Simulation summary

α-GaN, Ga-site Zn adjacent to Ga-site Mg (Zn_Ga–Mg_Ga), charge 0, spin 1, about Cs symmetry, nucleus: Ga with 4 N at 1.91 to 1.96 Å, 3.88 Å from the atom with the most spin, mean of 2 alike / PBEsol on HSE06 geometries (remark: probably depends on the cell's size; not a gapped ground state in this method; the isotropic part lacks core polarization) / isotropic ⁶⁹Ga hyperfine coupling a -12.8 MHz / axial ⁶⁹Ga hyperfine coupling b (A∥ = a + 2b) 0.95 MHz